Within r2SCAN, a neutral missing silicon atom (site 4 of 4) in orthorhombic Si2CGe in Pmc21, no. 26 (32-atom supercell) (remark: doubtful: a label or description may not fit the structure that was computed) is found to have a mean outward shift of the defect site's first shell of neighbours of 0.319 Å. Within TM, the (001) surface of monoclinic NiVGe in P21/m, no. 11 (20.1 Å thick layer) is found to have a work function of 4.29 eV. Within r2SCAN+rVV10, Ti3VRu8Ni4 in I4/mmm is found to have a volume of 12.9 Å³/atom. Within r2SCAN+rVV10, tellurium substituting for bromine (next to 2 Mg and 1 Ni) in monoclinic NiMg2Br6 in C2/m, no. 12 (1/18 substitution) is found to have a calculated widest gap near the Fermi level of 2.374 eV and a calculated gap between filled and empty levels of 0.372 eV. Within HSE06, the (100) surface of Rb2CaCl2I2 in I4/mmm (13.3 Å film) is found to have an electron affinity of 1.46 eV. Within LDA, germanium substituting for silicon in orthorhombic SnZn2SiN4 in Pmn21, no. 31 (1/4 substitution) (remark: doubtful: it includes the strain energy of another functional's geometry) is found to have a substitution energy of 2.33 eV. Within PBEsol+DMFT, orthorhombic TlAl23Mn12 in Amm2, no. 38 (remark: not the ground state) is found to have a largest lasting moment of a d shell in the paramagnet of 2.153 μB and a largest instantaneous moment of a d shell of 2.714 μB. Within r2SCAN, Pt substituting for Rh in B2 RhAl in Pm-3m (1 in 16) is found to have a substitution energy of 0.53 eV. orthorhombic PtRh2 in Pnma, no. 62 was studied in HSE03, where its density of states within about 0.4 eV of the Fermi level equals 1.219 states/eV per atom. triclinic Ta9As2Te16 in P1, no. 1 (near pair) was studied in rev-vdW-DF2 (remark: doubtful: it includes the strain energy of another functional's geometry), where its interaction energy of the pair (negative for attraction) equals 0.059 eV. Pt substituting for Ni (4-fold site) in Y2IrNi3Ga4 in C222 (1 in 9) was studied in PBEsol, where its substitution energy equals -0.96 eV. Within PBEsol, hexagonal RhSc6As2 in P-62m, no. 189 is found to have an energy of formation of -0.89 eV/atom. Within r2SCAN+rVV10, gold substituting for palladium (12-fold site) in tetragonal AlPd5Hf in P4/mmm, no. 123 (1/20 substitution) is found to have a density of states within about 0.4 eV of the Fermi level of 0.156 states/eV per atom. Within SG4, fcc RuH is found to have a density of states within about 0.4 eV of the Fermi level of 0.588 states/eV per atom. Within r2SCAN, the (100) surface of monoclinic ZrS2 in P21/m, no. 11 (9.6 Å thick layer) is found to have a surface energy of 0.23 J/m2. Within HISS+SOC, a free-standing 2D crystal of monoclinic Pt2HfS2Se4 in C2/m, no. 12 (1L) is found to have a calculated band gap of 1.92 eV. The (010) surface of monoclinic CoPS in P21/c, no. 14 (10.7 Å thick layer) was studied in r2SCAN+rVV10, where its surface energy equals 1.82 J/m2. Within r2SCAN+SOC, Ge substituting for Ga in Y2PdGa in P4/mmm (1 in 8) (remark: doubtful: it includes the strain energy of another functional's geometry) is found to have a substitution energy of -0.28 eV. Within AM05, Sc substituting for Sr in perovskite SrHfS3 in Pnma (1 in 8) (remark: doubtful: it includes the strain energy of another functional's geometry) is found to have a substitution energy of 1.32 eV. B1 HfC was studied in HSE06, where its density of states within about 0.4 eV of the Fermi level equals 0.099 states/eV per atom. Bromine substituting for sulfur (site 3 of 3) in hexagonal AlLa3MgS7 in P63, no. 173 (1/14 substitution) was studied in HSE06, where its calculated widest gap near the Fermi level equals 3.078 eV and its calculated gap between filled and empty levels equals 0.000 eV. Within PBEsol, La2Pd4As3Te in C222 is found to have a lattice constant a of 6.269 Å, a lattice constant b of 6.280 Å and a lattice constant c of 10.21 Å. trigonal PdF3 in P321, no. 150 was studied in r2SCAN-L, where its density of states within about 0.4 eV of the Fermi level equals 0.396 states/eV per atom. Within HSE06, a neutral missing oxygen atom (next to 1 Al, 1 Ga and 2 Mg) in monoclinic AlGaMgO4 in C2/m, no. 12 (42 atoms per supercell, pure elements as reference) (remark: doubtful: it includes the strain energy of another functional's geometry) is found to have a defect formation energy of 5.88 eV. Within rev-vdW-DF2, a free-standing 2D crystal of orthorhombic SiTe in Cmc21, no. 36 (1L) is found to have an ionization energy of 4.40 eV. Strontium substituting for calcium in cubic Co4LaCa in F-43m, no. 216 (1/4 substitution) was studied in SOGGA, where its density of states within about 0.4 eV of the Fermi level equals 1.360 states/eV per atom, its spin polarisation near the Fermi level equals -54.61 %, its net spin moment of the cell equals 13.17 μB and its largest spin moment on one atom equals 0.985 μB. A sheet of AlIn2Se3 in P1 (1 layer) was studied in GW (G0W0 from r2SCAN), where its calculated smallest direct gap equals 3.826 eV. The (110) surface of tetragonal BaGeP2 in I-42d, no. 122 (20.3 Å thick layer) was studied in LDA, where its electron affinity equals 3.25 eV. tetragonal Al2PdMn in P4/mmm, no. 123 was studied in PBEsol, where its density of states within about 0.2 eV of the Fermi level equals 0.441 states/eV per atom, its mean Fermi velocity equals 4.443 10⁵ m/s, its spin polarisation near the Fermi level equals -43.70 % and its largest spin moment on one atom equals 2.019 μB. Within r2SCAN, chlorine substituting for antimony in GaSb-I (1/16 substitution) is found to have a calculated gap between filled and empty levels of 0.000 eV. Vanadium substituting for gallium in TlSe-type GaInTe2 in I4/mcm, no. 140 (1/8 substitution) was studied in SCAN+rVV10, where its calculated gap between filled and empty levels equals 0.000 eV. Within r2SCAN, a free-standing 2D crystal of monoclinic Mo4WS4Se6 in Cm, no. 8 (2-layer) (remark: doubtful) is found to have an electron affinity of 4.38 eV.